DFT results

DFT-r2SCAN predicts that tetragonal Ca2ScRh5Si2 (P4/mbm) has a PDOS(EF) of calcium 3d orbitals per eV per atom of Ca of 0.18, a PDOS(EF) of scandium 3d orbitals per eV per atom of Sc of 0.32, a PDOS(EF) of rhodium 4d orbitals per eV per atom of Rh of 0.29 and a PDOS(EF) of silicon 3p orbitals per eV per atom of Si of 0.30.